{"compound": "Rb3BAs2", "space_group": "C2/c", "method": "r2SCAN+rVV10 shifted to the HSE06 gap", "calculated excess of the optical onset over the energy gap [eV]": 0.45, "threshold energy for direct absorption of 10 per micrometer [eV]": 2.69, "direct contribution to the absorption coefficient at 589 nm [per μm]": 0.00, "ideal solar cell efficiency for a 0.5 μm thick absorber with direct absorption only [%]": 9.1}
{"compound": "Ag5SiO4", "space_group": "Pnnm", "method": "r2SCAN shifted to the HSE06 gap", "calculated excess of the optical onset over the energy gap [eV]": 0.54, "threshold energy for direct absorption of 10 per micrometer [eV]": 2.40, "direct contribution to the absorption coefficient at 589 nm [per μm]": 2.1, "ideal solar cell efficiency for a 0.5 μm thick absorber with direct absorption only [%]": 16.9}
{"compound": "ScRuSbO6", "space_group": "P4_2nm", "method": "r2SCAN shifted to the HSE06 gap", "calculated excess of the optical onset over the energy gap [eV]": 0.03, "threshold energy for direct absorption of 10 per micrometer [eV]": 3.38, "direct contribution to the absorption coefficient at 589 nm [per μm]": 0.00, "ideal solar cell efficiency for a 0.5 μm thick absorber with direct absorption only [%]": 10.1}
{"compound": "RbICl2", "space_group": "R-3m", "method": "r2SCAN+rVV10 shifted to the HSE06 gap", "calculated excess of the optical onset over the energy gap [eV]": 0.39, "threshold energy for direct absorption of 10 per micrometer [eV]": 5.14, "direct contribution to the absorption coefficient at 589 nm [per μm]": 0.00, "ideal solar cell efficiency for a 0.5 μm thick absorber with direct absorption only [%]": 1.1}